HSE predicts that CuSbTe (P213) has a density of states N(E) averaged over approximately E_F ± 0.4 eV of 0.447 states/eV per atom.

PBEsol+DMFT predicts that Sr2ScCuO6 (Fm-3m) has a calculated band-gap energy of 0.8 eV.

r²SCAN+rVV10 predicts that B3NPAs (Cm) has a density of states N(E) averaged over approximately E_F ± 0.4 eV of 0.066 states/eV per atom.

HSE gives the (110) TaAuAg surface (P4/nmm) (d_slab = 6.0 Å) a calculated band-gap energy of 0.0 eV.

HSE predicts that the (010) Sc2Se3 surface (P21/m) (d_slab = 13.3 Å) has an average nearest-neighbor distance of 2.581 Å, a separation of the film's two opposite outermost atomic planes of 12.45 Å and a separation of the closest pair of atoms of 2.460 Å.

TM gives the (100) surface of Y3Sc2InN6 (C2/m) (15.0 Å film) (remark: doubtful: it includes the strain energy of another functional's geometry) a surface energy of 2.7 J/m².

PET-OMAD-S (machine-learned potential) predicts that Li2BaAsP (Fmm2) has an average volume per atom of 20 A^3/atom.

r²SCAN gives the (110) NbNiCuAl surface (F-43m) (d_slab = 10.6 Å) a surface energy of 2.0 J/m².

HSE predicts that BaSr2Ag6 (P6/mmm) has a calculated band-gap energy of 0.0 eV.

DFT-LDA gives the (10-10) surface of Ni3Al (P63/mmc) (8.7 Å film) a calculated band-gap energy of 0.0 eV. In the lab, bulk Ni3Al (phase not stated) shows a band gap of 0 eV (metallic, no gap).

GGA-PBEsol predicts that a (0001) film of Ba2NiF6 (about 9 Å thick (on the ordered crystal's own axes), with Ca for the outermost Ba) has a magnetic moment per atom of 0.2 μB/atom.

rigid-ion Morse (force field) gives Mg5Zn2O7 (Immm) an arithmetic mean of the Voigt and Reuss shear moduli of 104.2 GPa, a VRH Young's modulus of 260.5 GPa and a Poisson's ratio (Voigt–Reuss–Hill average) of 0.251.

r²SCAN+rVV10 predicts that a neutral S_i center in MgZn2S3 (I-4m2) (30-atom supercell, elemental reference states) (remark: doubtful: it includes the strain energy of another functional's geometry) has a defect formation energy of 1.3 eV.

r²SCAN predicts that a neutral Li_i center in M-carbon (C) (C2/m) (32-atom supercell, elemental reference states) (remark: doubtful: it includes the strain energy of another functional's geometry) has a defect formation energy of 4.7 eV.

HSE gives Ba2TiSnO6 (P4/mmm) an arithmetic mean of the Voigt and Reuss shear moduli of 109.9 GPa, a VRH Young's modulus of 273.4 GPa, an elastic stiffness coefficient c11 of 332.2 GPa, an elastic stiffness coefficient c12 of 94.27 GPa, an elastic stiffness coefficient c13 of 111.6 GPa and an elastic stiffness coefficient c33 of 304.5 GPa.

r²SCAN+SOC predicts that the (001) Rh8Ni surface (I4/mmm) (d_slab = 5.6 Å) (remark: doubtful: it includes the strain energy of another functional's geometry) has a surface energy of 2.5 J/m².

DFT-LDA predicts that a (100) film of Pd4Au4Ag (about 8 Å thick (on the ordered crystal's own axes)) has a density of states N(E) averaged over approximately E_F ± 0.2 eV of 0.965 states/eV per atom.

SevenNet-0+D3(BJ) (machine-learned potential) predicts that the (010) wolframite-type GaTaO4 surface (P2/c) (d_slab = 16.7 Å) has a surface energy of 1.5 J/m².

HSE06+D3(BJ) predicts that HfTiVSe6 (Cm) (remark: doubtful: it includes the strain energy of another functional's geometry) has a formation energy per atom of -1.2 eV atom⁻¹.

N12 gives the (001) Co2Pt surface (I41/amd) (d_slab = 5.5 Å) (remark: doubtful) a magnetic moment per atom of 1.3 μB/atom.

GGA-PBEsol predicts that a N_O center (site 1 of 3) in BaPbHf2O6 (Imm2) (1 out of 18) has a calculated largest spacing between adjacent energy levels near the Fermi level of 2.736 eV and a calculated energy separation between the highest filled and lowest empty states of 0.000 eV.

HISS gives a neutral O interstitial in La2ScFeO6 (P-1) (30-atom cell) (remark: not the ground state) a calculated energy separation between the highest filled and lowest empty states of 4.368 eV, a M_tot per cell of 15 Bohr magnetons and a maximum spin magnetic moment on a single atom of 4.214 Bohr magnetons.

r²SCAN+D3(BJ) predicts that the (110) CdCN2 surface (I-42d) (d_slab = 13.8 Å) (remark: doubtful: it includes the strain energy of another functional's geometry) has a surface energy of 0.4 J/m².

BEEF-vdW predicts that the (11-20) Ca2NH surface (R-3m) (d_slab = 10.6 Å) has an E_vac − E_VBM of 3.2 eV.